substitutional oxygen on the inner nitrogen sublattice of a free-standing MoSi$_{2}$N$_{4}$ monolayer / HSE06 hybrid DFT (remark: such sites, shapes and spins missed their lab check) / spin magnetic moment per supercell, charge state +1: 0.0 μB / distance from O to the nearest Si atom, charge state q = +1: 1.73 Å / Bader (QTAIM) charge of the O atom, q = +1: -1.41 e / spin magnetic moment per supercell, charge state -1: 0.0 μB / distance from O to the nearest Mo atom, charge state q = -1: 2.02 Å / Bader (QTAIM) charge of the O atom, q = -1: -1.08 e
tungsten at the Σ3 (110) twist boundary in body-centered cubic molybdenum, most stable site, one solute atom per 0.84 nm² / r2SCAN meta-GGA / solute-to-nearest-Mo distance for the W solute: 2.71 Å / Bader charge of the tungsten solute: -0.14 e / V$_{Voronoi}$ of the W solute: 15.5 Å^3
α-Al2O3 [R-3c], S on O's site, net spin 1 μB at charge +1 and 0 μB at charge 0 / HISS (remark: one charge is never the lowest (negative U); such values missed their lab check) / vertical emission energy for radiative electron capture at charge state +1: 5.82 eV / vertical excitation energy from the defect level to the CBM, initial charge state 0: 8.42 eV / photon energy of vertical emission on hole capture at charge 0, if radiative: 1.03 eV / E$_{abs}$ for hole photoemission to the valence band from q = +1 (vertical): 3.63 eV
initially bare MgO(100) after substitution of 2.8 O per nm², each by 2 Cl, 1.41 nm² cell / r2SCAN+rVV10 (remark: a rebuilt layer, which a real surface needn't reach) / initial mean Bader charge on lifted surface Mg with 3 bonds to added Cl: 1.74 e / average Bader atomic charge after the modification, for lifted surface Mg bonded to 3 of the added Cl: 1.72 e
α-cristobalite SiO2(101) with 4.9 single silanols per nm², N atom (in a molecule with no bond to the surface; bonded to 2 C and Si; accepting an H bond from O) of intact adsorbed SiH(NMe2)3, coverage 0.61 per nm² / PBEsol ΔSCF on r2SCAN+rVV10 geometries (remark: not checked against measurements) / N 1s core-electron binding energy shift (ΔCEBE) from N attached to 2 C and one Si in gaseous (Me2N)3SiH: 0.34 eV
bare (0001)-oriented ruthenium surface, Hf atom (in C6H18HfN3; bonded to 3 N, and to 3 Ru of the surface) of the adsorbed product of the step Hf(NMe2)4 → Hf(NMe2)3* + NMe2*, coverage 0.99 per nm² / PBEsol ΔSCF on r2SCAN+rVV10 geometries (remark: its lab check passed, but had no case like this; its calibration, in a metal, may not carry over; the product may have lower forms; less sure for a transition metal in a compound) / Hf 4f7/2 core-level binding energy relative to E$_{F}$ (calibrated against one experimental peak): 14.70 eV
Cu adatom on free-standing phosphorene / r2SCAN+rVV10+SOC (remark: such values missed their lab check) / E(+/0) - E$_{VBM}$: 0.50 eV / E$_{CBM}$ - E(+/0): 0.53 eV / position of the +1/0 defect transition level relative to E$_{vac}$: -4.70 eV / E(0/−) - E$_{VBM}$: 1.09 eV / E$_{CBM}$ - E(0/−): -0.06 eV / position of the 0/-1 defect transition level relative to E$_{vac}$: -4.11 eV
Al(N(CH$_{3}$)$_{2}$)2/Al$_{3}$Sc(111) (Al/Sc-terminated) / optB88-vdW//rev-vdW-DF2 (remark: the same calculation in rev-vdW-DF2 missed its lab check) / formation energy (reference phases: Al(s), CH$_{4}$(g), NH$_{3}$(g), H$_{2}$(g)): 1.57 eV
bulk fcc Rh, stress-free / r2SCAN+rVV10 (remark: not checked against measurements) / lattice constant a: 3.795 Å
gas-phase reaction TaH5 + H2S → TaH4(SH) + H2 / r2SCAN-D4//PBE0-D3(BJ) (remark: not checked against measurements; the reactants first form a complex; the barrier from the reactants' complex may be much higher) / single-step enthalpy barrier at 298 K from separated reactants: -35.3 kJ/mol
gas-phase oxidative addition Ir(C2H4)Cp + SiH2Cl2 → Ir(SiH2Cl)(C2H4)CpCl / PW6B95-D3(BJ)//ωB97X-D3(BJ) (remark: the same calculation in ωB97M-V missed its lab check on transition metals' reaction enthalpies) / ΔH$_{rxn}$ at 298 K: -171.8 kJ/mol
polar orthorhombic (Pca21) HfO2 with Mg on 3.12% of the cation sites and compensating vacancies on 1.56% of the O sites, (111) film at +2% biaxial strain, one quasi-random Hf31MgO63 cell, single domain, axis 1 the long one and 3 along the polarization as counted from fluorite / DFT-LDA (remark: not checked against measurements) / piezoelectric modulus d$_{33}$,f of a laterally clamped film along the surface normal: 0.95 pm/V
tetragonal PbTiO$_{3}$(001) thin film (space group P4mm) with palladium (001) top and bottom electrodes shorted together, 17 cation planes thick, ending in PbO, fcc Pd strained to fit the film, abrupt single-domain model, at the interface that the polarization points toward / r2SCAN+rVV10 (remark: not checked against measurements) / areal number density of film Pb to electrode Pd contacts: 6.6 per nm² / minimum distance between Pb in the film and Pd in the electrode: 2.60 Å / avg. contact length, film Pb to electrode Pd: 2.60 Å
Co on Ag(111) in pseudomorphic registry / rev-vdW-DF2 (remark: the same calculation in r2SCAN+rVV10 missed its lab check on wetting) / film growth energy per atom for ML 1 with unstrained bulk metal as the reference (negative sign = wetting): 1.52 eV / formation energy per atom of monolayer 2 relative to the unstrained bulk metal: 0.11 eV / formation energy per atom of monolayer 3 relative to the unstrained bulk metal: 0.48 eV / Δγ for the first monolayer, bulk-metal reference: 3.32 J m-2 / adsorption energy per atom of the first monolayer, free-atom reference (positive = exothermic): 3.65 eV / ΔE$_{bury}$ per atom (first ML beneath one substrate layer): -0.41 eV
surface reaction CH$_{2}$OH_ads → CH$_{2}$_ads + OH_ads over Ir(111) / RPBE//rev-vdW-DF2 (remark: further bonds break past the saddle) / intrinsic activation energy of the surface step, from the adsorbed reactant: 0.70 eV
Hf$_{0.5}$Zr$_{0.5}$O$_{2}$:La (Pca2₁, 6.25% cation-site substitution, 1.56% of O sites vacant for charge balance), (001) film at 0% biaxial strain, one quasi-random Hf15Zr15La2O63 cell, uniform polarization reversal with oxygen crossing the cation planes, through Pbcm / DFT-LDA (remark: not checked against measurements) / energy barrier for polarization reversal: 138.5 meV per formula unit / energy difference between the reversed and initial states at fixed dopant positions: 4.5 meV per formula unit / c-axis spontaneous polarization, half the polarization change on switching: 65.7 μC/cm2
a-InGaZnO$_{4}$ obtained at a quenching rate of 3 K ps⁻¹, O atom (bonded to 3 In and 1 Ga; 2.82 Å from the defect) at an O vacancy (charge 0; the missing O was bonded to 3 In and 1 Zn; nearest metals Zn at 1.7 Å, In at 1.8 Å, In at 2.6 Å, In at 3.1 Å and In at 3.3 Å) / LAK on r2SCAN geometries (remark: such values missed their lab check; a learned potential made the glass) / oxygen-17 quadrupolar coupling C_Q: -3.51 MHz
an isolated pair of neutral Ar and Br atoms, lowest electronic state found, relative to the separate atoms / scalar-relativistic PBE0 (remark: not checked against measurements) / E$_{int}$ at R = 0.5 Å: 1213.5 eV / E$_{int}$ at R = 0.6 Å: 681.3 eV / E$_{int}$ at R = 0.7 Å: 420.2 eV / E$_{int}$ at R = 0.8 Å: 275.6 eV / E$_{int}$ at R = 0.9 Å: 185.0 eV / E$_{int}$ at R = 1 Å: 124.3 eV
the intermediate in the aqueous cleavage of the Si-O bond of Si(OH)3-OAl(OH)3⁻ (a cluster model of a silicate of Al) by water, 3 further explicit waters, in pure water, associative path; at this point: adduct / B3LYP-D4/C-PCM / d(Si–O) for the bond to the leaving group: 1.891 Å
gaseous PI2⁻, singlet, anion of: phosphorus diiodide / ωB97X-D3(BJ) / central atom–ligand distance d(P–I): 2.477 Å / I-P-I bond angle: 99 deg
the reaction CH3CH2CH2* → CH3CH2CH* + H* on Si-terminated IrSi(011) (axes b < a < c) / harmonic transition-state theory on rev-vdW-DF2 (remark: this method missed its lab check on barriers) / lg(k$_{fwd}$/s⁻¹) at 200 °C: 3.1 / lg(k$_{fwd}$/s⁻¹) at 300 °C: 4.8 / lg(k$_{fwd}$/s⁻¹) at 400 °C: 6.0 / log10(k$_{rev}$/s⁻¹) at 300 °C, per site at unit coverages: 8.6
free-standing β-Ga$_{2}$O$_{3}$ (100) slab (C2/m phase) with 6 cation layers, indexed on a 12.2 × 3.0 × 5.8 Å cell, 2×1 cell, with 1 NH3 taken up on each face per 35 Å² cell / r2SCAN on r2SCAN+rVV10 geometries (remark: not checked against measurements; sensitive to the arrangement of H) / magnitude of the vacuum-level step across the film: 0.00 eV
bare TiN(100), reaction RuO4 → RuO4* (between the inhibitors) at a full inhibitor layer of benzotriazole (bound by benzotriazole → C6H4N3* + ½ H2; 5.0 per nm²), less one molecule per cell,, 1.78 nm² cell, gas at 10 Pa / transition-state theory on optB88-vdW//r2SCAN+rVV10 (remark: not checked against measurements; from a constrained structure, not a true saddle; the adsorbed precursor is ionized, so this holds only at about one per cell; the top may be a constrained point on the way into the layer; with estimated vibrations) / log10 of the net rate per site in s⁻¹ at 150 °C, ignoring competing reactions: -3.8 / log10 of the net rate per site in s⁻¹ at 250 °C, ignoring competing reactions: -3.0 / log10 of the net rate per site in s⁻¹ at 350 °C, ignoring competing reactions: -2.4
a-Si$_{3}$N$_{4}$ surface model with 4.3 NH$_{2}$ sites and 4.3 NH sites per nm², etch step (*N)2SiF2 + H2O(g) → (*N)SiF2(OH) + *NH (H2O breaking the Si-N back bond; once the site has reacted with 1 HF), at the Si that starts bonded to F at 1.59, F at 1.60, N at 1.72 and N at 1.73 Å, whose 1.72 Å bond breaks, 1.16 nm² cell / HSE06-D3(BJ)//r2SCAN+rVV10 (remark: its edge-sharing tetrahedra may be unusually reactive; one patch of a glass that a learned potential made; one site of one small amorphous model; the surface is metastable, as it has a lower form) / calculated band gap of the thin slab with adsorbed products, including surface states: 4.71 eV
dissociative electron capture by gaseous PF$_{2}$ to give PF + F⁻ / ωB97M-V//ωB97X-D3(BJ) (remark: not checked against measurements) / thermochemical threshold at 0 K: 1.87 eV
Rh_i in amorphous SiO$_{2}$, charge 0, mean over cells' lowest sites / r2SCAN meta-GGA (remark: this method missed its lab check; a learned potential made the glass) / minimum interatomic distance to Rh: 2.03 Å
polar orthorhombic (Pca21) ZrO$_{2}$ with Sc on 6.25% of the cation sites and V on 6.25% of the cation sites, stress-free, one quasi-random Zr28Sc2V2O64 cell / DFT-LDA / mean static dielectric constant at fixed strain: 34.7 / static relative permittivity ε$_{r}$ along the long axis a at constant strain: 35.5 / ε$_{22}$(0), electronic plus ionic, at fixed strain: 31.3 / polar-axis (c) static dielectric constant, strain-clamped: 37.5
O vacancy holding one H in amorphous Ga-Zn oxide (Ga:Zn = 1:5), charge +1, with H bonded to Zn at 1.67 Å, Zn at 1.75 Å, and 2.67 Å from the nearest O / r2SCAN meta-GGA (remark: a learned potential made the glass; this method's wavenumbers just missed their lab check) / largest harmonic wavenumber of the hydrogen vibrations: 1370 1/cm / Q$_{B}$(H): -0.44 e
Pd$_{3}$TlH [Pm-3m], r2SCAN structure / PBEsol + Boltzmann transport with a constant mean free path (remark: not checked against measurements) / [ρ(B) − ρ(0)]/ρ(0) (orbital, B ⊥ J, mean of three axes, Bλ = 100 T nm): 1.4 % / [ρ(B) − ρ(0)]/ρ(0) (orbital, B ⊥ J, mean of three axes, Bλ = 1000 T nm): 59 % / orbital contribution to the longitudinal magnetoresistance at Bλ = 100 T nm, averaged over x, y and z: 0.31 % / orbital contribution to the longitudinal magnetoresistance at Bλ = 1000 T nm, averaged over x, y and z: 8.4 %
rutile-structured TiO$_{2}$ with 2 aluminum substituted for titanium and 1 missing oxygen atom per 16 formula units, lowest arrangement found, stress-free, space group Fmm2 / r2SCAN+rVV10 (remark: not checked against measurements) / oxygen character of the valence-band-edge states: 0.98 / relative contribution of Ti orbitals to the CB edge: 0.95 / relative contribution of O orbitals to the CB edge: 0.05
bare Cu(111) surface versus a methylated amorphous SiO$_{2}$ surface used to model SiOCH, with 2.8 Si-CH$_{3}$ and 1.4 OH per nm², initial uptake of SiH3(NSi2H6) with no inhibitor, precursor at 10 Pa / transition-state theory on optB88-vdW//r2SCAN+rVV10 (no better than guessing on published processes) (remark: r2SCAN+rVV10 missed its lab check on sticking probabilities; first steps on ideal surfaces, not a film's selectivity; one patch of a glass that a learned potential made; the slab may have a lower form; this approach missed its lab check on selectivity; uptake on Cu(111) may be too high) / decadic logarithm of the uptake rate ratio r(Cu(111))/r(SiOCH) at 150 °C: 6.0 / decadic logarithm of the uptake rate ratio r(Cu(111))/r(SiOCH) at 250 °C: 4.7 / decadic logarithm of the uptake rate ratio r(Cu(111))/r(SiOCH) at 350 °C: 3.8
atomic Cl adsorbed on Al/Ni-terminated NiAl(110) precovered with 7.5 AlCl per nm², 0.94 nm² cell / rev-vdW-DF2 (remark: the layer rearranges into a higher form than its reference, and a lower one may exist; an adsorbed state may be short-lived) / net Bader charge of the adsorbate: -0.69 e / ΔΦ$_{ads}$: 0.37 eV / highest adsorbate normal-mode frequency (harmonic approximation): 198 1/cm